[optPBE-vdW] Ba₂Ag₂NiO₂Se₂ (I4/mmm, #139), Sb substitutional on Se, substituted fraction x = 1/8: DOS near E_F (about ±0.4 eV) = 0.567 states/eV per atom, spin polarisation near the Fermi level = -39.90 %, total spin magnetic moment of the cell = 4.895 μ_B, largest on-site spin moment = 1.182 μ_B
[r2SCAN meta-GGA] HfRh4Zn2Si (P4/mmm), As substituting for Si, 1 in 4: DOS near E_F (about ±0.4 eV) = 0.255 states/eV per atom
[WC] Cr3Si-type V₃Ge, Sb substitutional on Ge, substituted fraction x = 1/8: DOS near E_F (about ±0.4 eV) = 1.249 states/eV per atom
[HSE06 hybrid DFT] Sr₂Ag₃ZnAl₄ (C222, #21), Li substitutional on Ag (4-fold site), substituted fraction x = 1/9: DOS near E_F (about ±0.4 eV) = 0.382 states/eV per atom
[DFT (PBEsol)] Fe2B2O5 (P-1), Zn substituting for B (site 1 of 2), 1 in 8: DOS near E_F (about ±0.4 eV) = 0.284 states/eV per atom, spin polarisation near the Fermi level = -97.71 %, total spin magnetic moment of the cell = 33 μ_B, largest on-site spin moment = 3.535 μ_B
[DFT (PBEsol)] Ru₂Pt₃ (R3̄m, #166), Au substitutional on Pt (next to 12 Pt), substituted fraction x = 1/21: DOS near E_F (about ±0.4 eV) = 1.035 states/eV per atom
[r2SCAN meta-GGA] L12 Pt₃In, Al substitutional on Pt, substituted fraction x = 1/24: DOS near E_F (about ±0.4 eV) = 0.521 states/eV per atom
[HSE12] Sc2Zr3Co2 (P-1): DOS near E_F (about ±0.4 eV) = 0.737 states/eV per atom
[r2SCAN meta-GGA] CsNaHgF₆ (P312, #149): DOS near E_F (about ±0.4 eV) = 0.621 states/eV per atom
[optB88-vdW] W2MoCo3 (Pmm2), neutral Mo vacancy, 36-atom cell: DOS near E_F (about ±0.4 eV) = 1.244 states/eV per atom, spin polarisation near the Fermi level = -10.20 %, total spin magnetic moment of the cell = 7.003 μ_B, largest on-site spin moment = 0.791 μ_B
[r2SCAN+SOC] Y3ZrIr8 (Cm), neutral Y vacancy (next to 12 Ir, 1 Y and 3 Zr), 36-atom cell (remark: doubtful: the average over energy may be far from the value at the Fermi level itself, and can even change the other way): DOS near E_F (about ±0.4 eV) = 0.777 states/eV per atom
[DFT (PBEsol)] Fe₂S₃ (R3̄c, #167): DOS near E_F (about ±0.4 eV) = 0.726 states/eV per atom